Relaxed structures from a DFT study of Si on Ga's site at the P core of the Lomer edge dislocation in GaP (F-43m)

They can include metastable forms and reference structures, such as a clean host or a free molecule. Learned potentials proposed many of the starting structures, and made any amorphous part.

The defect in the dipole's cell (Ga279P280Si, charge -1), relaxed in r2SCAN:
560
Lattice="19.1433 -19.3605 -1.9294 19.1434 19.3605 1.9258 0 0 15.4207" pbc="T T T"
Ga 19.159 -17.292 -0.002
P 21.182 -15.917 -0.002
P 17.366 -15.843 -0.002
Ga 19.656 -11.769 -0.002
Ga 23.493 -11.805 -0.002
Ga 15.902 -11.679 -0.001
Ga 12.135 -11.525 -0.001
P 25.492 -10.459 -0.003
P 21.594 -10.386 -0.002
P 10.206 -10.257 -0.001
P 14.066 -10.275 -0.001
P 17.815 -10.341 -0.001
Ga 8.296 -6.414 0
Ga 12.121 -6.415 -0.001
Ga 15.871 -6.315 -0.001
Ga 19.597 -6.22 -0.002
Ga 23.459 -6.203 -0.002
Ga 27.386 -6.127 0.002
Ga 31.321 -6.128 0.001
P 10.209 -5.16 -0.001
P 6.461 -5.022 -0.001
P 13.957 -5.025 -0.001
P 17.658 -4.844 -0.001
P 21.474 -4.826 -0.001
P 25.364 -4.767 -0.001
P 33.346 -4.772 -0.003
P 29.354 -4.663 0.003
Ga 9 -1.188 -0.001
Ga 11.422 -1.189 -0.001
Ga 5.327 -0.788 0
Ga 15.097 -0.789 -0.001
Ga 1.472 -0.71 0.001
Ga 18.958 -0.709 0.001
Ga 22.848 -0.657 -0.002
Ga 35.877 -0.664 0.002
Ga 26.772 -0.554 0.009
Ga 31.94 -0.58 -0.019
P 18.796 -18.644 1.925
Ga 21.395 -14.551 1.926
Ga 17.586 -14.5 1.928
P 23.406 -13.201 1.926
P 19.544 -13.132 1.929
P 15.822 -13.005 1.925
Ga 10.207 -8.966 1.926
Ga 14.062 -8.979 1.925
Ga 17.822 -9 1.926
Ga 21.602 -8.995 1.926
Ga 25.486 -9.027 1.925
P 8.273 -7.705 1.927
P 12.141 -7.706 1.926
P 15.942 -7.632 1.926
P 19.69 -7.592 1.926
P 23.535 -7.61 1.925
P 27.417 -7.57 1.926
Ga 10.21 -3.881 1.927
Ga 6.58 -3.714 1.927
Ga 13.842 -3.716 1.927
Ga 17.47 -3.483 1.926
Ga 21.296 -3.447 1.926
Ga 25.236 -3.364 1.926
Ga 33.476 -3.371 1.925
Ga 29.363 -3.219 1.926
P 8.455 -2.427 1.927
P 11.967 -2.429 1.927
P 4.921 -2.127 1.928
P 15.501 -2.129 1.926
P 19.29 -2.065 1.926
P 23.152 -2.026 1.926
P 35.56 -2.034 1.925
P 27.155 -1.913 1.925
P 31.56 -1.919 1.926
Ga 7.861 1.834 1.927
Ga 12.562 1.832 1.927
Ga 3.885 2.017 1.928
Ga 16.54 2.017 1.926
Ga 20.408 2.073 1.926
Ga 24.182 2.138 1.926
Ga 34.532 2.13 1.924
Si 27.557 2.46 1.926
Ga 30.975 2.479 1.926
P 10.21 2.984 1.927
P 5.991 3.332 1.927
P 14.43 3.331 1.927
P 18.382 3.447 1.927
P 22.199 3.526 1.925
P 32.894 3.745 1.925
P 25.752 3.827 1.923
P 29.224 3.957 1.927
Ga 8.269 7.415 1.927
Ga 12.147 7.415 1.927
Ga 16.065 7.555 1.926
Ga 19.899 7.594 1.926
Ga 23.645 7.693 1.926
Ga 27.409 7.852 1.925
P 10.208 8.88 1.927
P 14.067 8.902 1.926
P 17.963 8.976 1.927
P 21.735 9.03 1.926
P 25.479 9.1 1.925
Ga 19.963 13.143 1.926
Ga 23.687 13.052 1.925
Ga 16.105 13.155 1.926
P 18.088 14.535 1.926
P 21.901 14.522 1.926
Ga 12.125 -11.543 3.836
P 14.058 -10.284 3.845
Ga 27.386 -6.127 3.849
P 29.354 -4.665 3.848
Ga 35.88 -0.664 3.847
Ga 26.77 -0.552 3.841
P 20.782 0.718 3.85
P 24.672 0.799 3.843
P 34.066 0.791 3.836
P 28.238 1.313 3.831
Ga 33.03 5.071 3.844
Ga 29.314 5.296 3.825
P 31.246 6.524 3.83
P 27.42 6.568 3.849
Ga 19.168 -17.299 3.853
P 17.366 -15.865 3.852
P 21.186 -15.918 3.853
Ga 19.658 -11.767 3.855
Ga 23.493 -11.805 3.853
Ga 15.901 -11.679 3.851
P 25.492 -10.459 3.853
P 21.595 -10.384 3.854
P 10.207 -10.259 3.852
P 17.814 -10.34 3.853
Ga 8.296 -6.415 3.855
Ga 12.121 -6.416 3.854
Ga 15.872 -6.314 3.853
Ga 19.597 -6.22 3.853
Ga 23.459 -6.203 3.853
Ga 31.321 -6.128 3.85
P 10.209 -5.16 3.854
P 6.462 -5.023 3.855
P 13.957 -5.025 3.854
P 17.659 -4.843 3.853
P 21.474 -4.826 3.853
P 25.364 -4.767 3.852
P 33.346 -4.772 3.854
Ga 9.001 -1.188 3.854
Ga 11.423 -1.189 3.855
Ga 5.328 -0.789 3.855
Ga 15.098 -0.79 3.854
Ga 1.474 -0.71 3.854
Ga 18.958 -0.71 3.852
Ga 22.848 -0.658 3.854
Ga 31.944 -0.579 3.871
P 7.43 0.516 3.855
P 12.994 0.514 3.854
P 3.525 0.669 3.855
P 16.902 0.667 3.853
P 30.473 1.248 3.901
Ga 10.209 4.451 3.854
Ga 6.152 4.715 3.855
Ga 14.265 4.714 3.854
Ga 18.161 4.812 3.854
Ga 21.962 4.865 3.857
Ga 25.643 5.12 3.868
P 8.248 5.969 3.855
P 12.168 5.968 3.855
P 16.151 6.161 3.855
P 20.008 6.232 3.858
P 23.704 6.381 3.862
Ga 10.209 10.326 3.855
Ga 14.074 10.333 3.855
Ga 17.957 10.366 3.854
Ga 21.732 10.369 3.853
Ga 25.49 10.392 3.854
P 16.026 11.749 3.854
P 23.612 11.737 3.853
P 12.144 11.791 3.855
P 19.866 11.774 3.853
Ga 18.272 15.91 3.854
Ga 22.094 15.879 3.854
P 20.276 17.298 3.854
P 18.786 -18.646 5.781
Ga 21.396 -14.552 5.781
Ga 17.585 -14.507 5.779
P 23.406 -13.202 5.781
P 19.544 -13.136 5.78
P 15.834 -12.998 5.782
Ga 10.209 -8.969 5.781
Ga 14.06 -8.984 5.774
Ga 17.823 -8.999 5.78
Ga 21.602 -8.994 5.781
Ga 25.487 -9.025 5.78
P 8.275 -7.706 5.782
P 12.142 -7.707 5.781
P 15.94 -7.636 5.778
P 19.69 -7.591 5.78
P 23.534 -7.61 5.781
P 27.419 -7.566 5.78
Ga 10.21 -3.881 5.782
Ga 6.579 -3.714 5.782
Ga 13.842 -3.716 5.782
Ga 17.471 -3.484 5.781
Ga 21.299 -3.447 5.779
Ga 25.248 -3.36 5.778
Ga 33.47 -3.372 5.784
Ga 29.352 -3.236 5.788
P 8.455 -2.427 5.782
P 11.967 -2.429 5.782
P 4.92 -2.127 5.782
P 15.501 -2.129 5.781
P 19.291 -2.064 5.78
P 23.16 -2.031 5.779
P 35.554 -2.029 5.776
P 27.173 -1.909 5.769
P 31.542 -1.94 5.786
Ga 7.861 1.833 5.782
Ga 12.56 1.831 5.782
Ga 3.886 2.015 5.783
Ga 16.535 2.013 5.781
Ga 20.396 2.059 5.779
Ga 24.179 2.117 5.78
Ga 34.526 2.115 5.772
Ga 27.705 2.569 5.777
Ga 30.998 2.559 5.779
P 10.21 2.984 5.782
P 5.991 3.331 5.782
P 14.428 3.33 5.782
P 18.378 3.442 5.78
P 22.195 3.498 5.779
P 25.761 3.773 5.778
P 32.94 3.765 5.782
P 29.353 4.113 5.785
Ga 8.27 7.415 5.783
Ga 12.147 7.415 5.782
Ga 16.064 7.556 5.783
Ga 19.896 7.598 5.784
Ga 23.639 7.701 5.787
Ga 27.415 7.847 5.78
P 10.208 8.88 5.783
P 14.066 8.902 5.783
P 17.96 8.979 5.783
P 21.73 9.036 5.784
P 25.482 9.096 5.78
Ga 19.964 13.142 5.782
Ga 23.687 13.052 5.781
Ga 16.105 13.154 5.782
P 18.089 14.535 5.782
P 21.901 14.522 5.782
Ga 19.165 -17.299 7.709
P 17.365 -15.861 7.709
P 21.183 -15.919 7.708
Ga 19.658 -11.77 7.709
Ga 23.494 -11.805 7.708
Ga 15.908 -11.674 7.709
Ga 12.144 -11.516 7.71
P 25.492 -10.459 7.707
P 21.595 -10.386 7.708
P 10.207 -10.258 7.71
P 14.074 -10.267 7.709
P 17.82 -10.337 7.709
Ga 8.298 -6.416 7.71
Ga 12.122 -6.418 7.709
Ga 15.869 -6.32 7.709
Ga 19.596 -6.221 7.708
Ga 23.459 -6.202 7.707
Ga 27.384 -6.134 7.714
Ga 31.321 -6.134 7.713
P 10.21 -5.162 7.71
P 6.463 -5.023 7.71
P 13.957 -5.026 7.709
P 17.656 -4.847 7.708
P 21.473 -4.825 7.707
P 25.366 -4.768 7.706
P 33.346 -4.775 7.71
P 29.352 -4.678 7.716
Ga 8.999 -1.188 7.71
Ga 11.421 -1.189 7.71
Ga 5.324 -0.789 7.71
Ga 15.095 -0.791 7.709
Ga 1.466 -0.711 7.71
Ga 18.952 -0.713 7.708
Ga 22.841 -0.668 7.707
Ga 35.864 -0.668 7.706
Ga 26.786 -0.577 7.704
Ga 31.914 -0.579 7.701
P 7.427 0.516 7.71
P 12.992 0.514 7.709
P 3.52 0.668 7.71
P 16.899 0.666 7.709
P 20.776 0.714 7.708
P 24.661 0.79 7.713
P 34.043 0.788 7.707
P 28.229 1.29 7.698
P 30.462 1.285 7.701
Ga 10.209 4.45 7.71
Ga 6.152 4.715 7.71
Ga 14.266 4.714 7.709
Ga 18.164 4.808 7.708
Ga 21.972 4.857 7.707
Ga 25.657 5.091 7.709
Ga 33.042 5.084 7.709
Ga 29.347 5.352 7.715
P 8.249 5.968 7.71
P 12.169 5.968 7.709
P 16.154 6.158 7.709
P 20.013 6.227 7.707
P 23.72 6.369 7.707
P 27.419 6.567 7.709
P 31.279 6.561 7.708
Ga 10.209 10.326 7.71
Ga 14.073 10.336 7.71
Ga 17.957 10.366 7.711
Ga 21.731 10.371 7.712
Ga 25.492 10.391 7.707
P 16.026 11.749 7.71
P 23.613 11.736 7.708
P 12.141 11.795 7.71
P 19.865 11.776 7.711
Ga 18.268 15.913 7.709
Ga 22.092 15.881 7.709
P 20.273 17.299 7.707
P 18.786 -18.646 9.637
Ga 21.396 -14.551 9.636
Ga 17.584 -14.507 9.638
P 23.406 -13.201 9.636
P 19.544 -13.136 9.637
P 15.834 -12.998 9.636
Ga 10.209 -8.969 9.638
Ga 14.06 -8.983 9.645
Ga 17.823 -8.999 9.638
Ga 21.603 -8.993 9.635
Ga 25.484 -9.029 9.636
P 8.275 -7.706 9.638
P 12.142 -7.707 9.638
P 15.94 -7.635 9.64
P 19.69 -7.59 9.637
P 23.535 -7.608 9.635
P 27.415 -7.575 9.636
Ga 10.209 -3.881 9.637
Ga 6.579 -3.714 9.637
Ga 13.841 -3.717 9.637
Ga 17.468 -3.486 9.636
Ga 21.292 -3.451 9.636
Ga 25.234 -3.371 9.636
Ga 33.473 -3.372 9.635
Ga 29.354 -3.236 9.636
P 8.454 -2.427 9.637
P 11.966 -2.429 9.637
P 4.919 -2.127 9.638
P 15.499 -2.13 9.636
P 19.287 -2.066 9.636
P 23.15 -2.032 9.636
P 35.554 -2.031 9.635
P 27.157 -1.925 9.635
P 31.548 -1.928 9.635
Ga 7.859 1.833 9.638
Ga 12.559 1.832 9.637
Ga 3.884 2.015 9.638
Ga 16.533 2.014 9.636
Ga 20.393 2.06 9.636
Ga 24.166 2.122 9.636
Ga 34.528 2.119 9.635
Ga 27.685 2.55 9.636
Ga 30.995 2.553 9.635
P 10.209 2.984 9.637
P 5.99 3.331 9.638
P 14.427 3.33 9.637
P 18.376 3.442 9.637
P 22.187 3.503 9.636
P 25.753 3.772 9.635
P 32.935 3.764 9.635
P 29.34 4.099 9.636
Ga 8.27 7.415 9.637
Ga 12.148 7.414 9.637
Ga 16.067 7.554 9.636
Ga 19.902 7.591 9.636
Ga 23.65 7.69 9.636
Ga 27.412 7.849 9.636
P 10.209 8.879 9.637
P 14.068 8.9 9.636
P 17.965 8.974 9.637
P 21.738 9.027 9.636
P 25.482 9.099 9.636
Ga 19.962 13.146 9.637
Ga 23.689 13.052 9.636
Ga 16.106 13.154 9.639
P 18.087 14.537 9.637
P 21.902 14.522 9.636
Ga 19.168 -17.299 11.564
P 17.365 -15.865 11.565
P 21.185 -15.918 11.563
Ga 19.658 -11.766 11.562
Ga 23.493 -11.805 11.564
Ga 15.901 -11.678 11.567
Ga 12.125 -11.543 11.583
P 25.491 -10.459 11.565
P 21.595 -10.383 11.562
P 10.207 -10.259 11.567
P 14.058 -10.284 11.574
P 17.814 -10.34 11.565
Ga 8.296 -6.415 11.565
Ga 12.121 -6.415 11.565
Ga 15.872 -6.314 11.566
Ga 19.597 -6.22 11.565
Ga 23.459 -6.203 11.565
Ga 27.384 -6.133 11.558
Ga 31.322 -6.134 11.558
P 10.209 -5.16 11.565
P 6.461 -5.023 11.565
P 13.957 -5.025 11.565
P 17.659 -4.843 11.565
P 21.474 -4.825 11.566
P 25.366 -4.768 11.566
P 33.346 -4.775 11.561
P 29.353 -4.677 11.556
Ga 8.999 -1.188 11.565
Ga 11.421 -1.189 11.565
Ga 5.324 -0.789 11.566
Ga 15.095 -0.791 11.564
Ga 1.466 -0.712 11.566
Ga 18.952 -0.714 11.564
Ga 22.841 -0.668 11.565
Ga 35.864 -0.668 11.564
Ga 26.785 -0.576 11.567
Ga 31.914 -0.579 11.569
P 7.427 0.515 11.565
P 12.992 0.514 11.565
P 3.52 0.668 11.566
P 16.899 0.666 11.564
P 20.776 0.713 11.564
P 24.661 0.79 11.56
P 34.043 0.788 11.562
P 28.229 1.29 11.575
P 30.462 1.286 11.569
Ga 10.209 4.451 11.565
Ga 6.152 4.715 11.565
Ga 14.266 4.714 11.565
Ga 18.164 4.809 11.565
Ga 21.972 4.857 11.566
Ga 25.657 5.09 11.562
Ga 33.041 5.084 11.562
Ga 29.347 5.352 11.556
P 8.248 5.969 11.565
P 12.169 5.968 11.565
P 16.153 6.159 11.565
P 20.013 6.227 11.565
P 23.72 6.369 11.564
P 27.418 6.567 11.563
P 31.279 6.561 11.563
Ga 10.209 10.323 11.565
Ga 14.075 10.329 11.565
Ga 17.958 10.366 11.563
Ga 21.731 10.371 11.56
Ga 25.492 10.391 11.565
P 16.026 11.747 11.564
P 23.613 11.736 11.563
P 12.146 11.784 11.565
P 19.865 11.776 11.562
Ga 18.269 15.912 11.565
Ga 22.092 15.88 11.564
P 20.273 17.298 11.564
P 18.794 -18.644 13.492
Ga 21.394 -14.551 13.491
Ga 17.586 -14.499 13.489
P 23.405 -13.202 13.491
P 19.545 -13.132 13.488
P 15.822 -13.004 13.493
Ga 10.207 -8.966 13.493
Ga 14.062 -8.979 13.493
Ga 17.822 -8.999 13.492
Ga 21.602 -8.995 13.491
Ga 25.487 -9.025 13.492
P 8.273 -7.705 13.493
P 12.141 -7.706 13.493
P 15.942 -7.633 13.492
P 19.69 -7.592 13.492
P 23.534 -7.61 13.492
P 27.419 -7.566 13.492
Ga 10.21 -3.88 13.493
Ga 6.579 -3.714 13.493
Ga 13.842 -3.715 13.492
Ga 17.472 -3.483 13.493
Ga 21.299 -3.446 13.494
Ga 25.248 -3.361 13.494
Ga 33.471 -3.373 13.487
Ga 29.352 -3.237 13.485
P 8.454 -2.427 13.492
P 11.966 -2.428 13.493
P 4.919 -2.127 13.493
P 15.501 -2.129 13.492
P 19.291 -2.063 13.493
P 23.16 -2.03 13.494
P 35.554 -2.03 13.493
P 27.173 -1.91 13.501
P 31.542 -1.94 13.485
Ga 7.861 1.833 13.493
Ga 12.56 1.831 13.492
Ga 3.886 2.015 13.493
Ga 16.535 2.013 13.492
Ga 20.396 2.06 13.493
Ga 24.179 2.117 13.493
Ga 34.525 2.115 13.497
Ga 27.705 2.569 13.496
Ga 30.997 2.56 13.491
P 10.209 2.984 13.493
P 5.991 3.331 13.493
P 14.428 3.33 13.492
P 18.378 3.442 13.493
P 22.195 3.498 13.492
P 25.76 3.773 13.493
P 32.94 3.766 13.489
P 29.353 4.114 13.487
Ga 8.269 7.415 13.493
Ga 12.147 7.414 13.493
Ga 16.065 7.555 13.493
Ga 19.896 7.598 13.489
Ga 23.639 7.701 13.483
Ga 27.416 7.847 13.491
P 10.208 8.879 13.494
P 14.067 8.9 13.494
P 17.96 8.978 13.491
P 21.73 9.036 13.487
P 25.482 9.096 13.492
Ga 19.963 13.143 13.491
Ga 23.687 13.053 13.491
Ga 16.106 13.152 13.491
P 18.088 14.535 13.492
P 21.901 14.522 13.491
P 7.429 0.516 15.421
P 12.994 0.515 15.42
P 3.524 0.669 15.422
P 16.902 0.668 15.42
P 20.782 0.719 15.423
P 24.674 0.798 15.429
P 34.062 0.79 15.432
P 28.237 1.313 15.442
P 30.471 1.25 15.37
Ga 10.209 4.451 15.42
Ga 6.152 4.715 15.42
Ga 14.265 4.714 15.42
Ga 18.161 4.811 15.42
Ga 21.961 4.865 15.415
Ga 25.641 5.122 15.402
Ga 33.03 5.072 15.427
Ga 29.314 5.295 15.448
P 8.248 5.968 15.42
P 12.168 5.968 15.42
P 16.152 6.159 15.419
P 20.007 6.233 15.415
P 23.703 6.382 15.409
P 31.246 6.524 15.441
P 27.421 6.568 15.422
Ga 10.208 10.326 15.421
Ga 14.073 10.335 15.42
Ga 17.957 10.366 15.419
Ga 21.732 10.369 15.418
Ga 25.49 10.391 15.417
P 16.026 11.749 15.42
P 23.612 11.737 15.418
P 12.141 11.794 15.421
P 19.866 11.774 15.419
Ga 18.268 15.913 15.419
Ga 22.092 15.88 15.419
P 20.273 17.299 15.42
